First-principles data

Calculations on a freestanding sheet of NiSePS<sub>2</sub> in C2, No. 5 (layer number N = 1) with MACE-MPA-0 (machine-learned potential) (remark: doubtful: it includes the strain energy of another functional's geometry) yield a formation energy from the elements of -0.2 eV per atom.
Calculations on Pd<sub>3</sub>Cs<sub>2</sub>Se<sub>4</sub> in Fmmm, No. 69 with MS2 (remark: doubtful: it includes the strain energy of another functional's geometry) yield a formation energy from the elements of -0.8 eV per atom.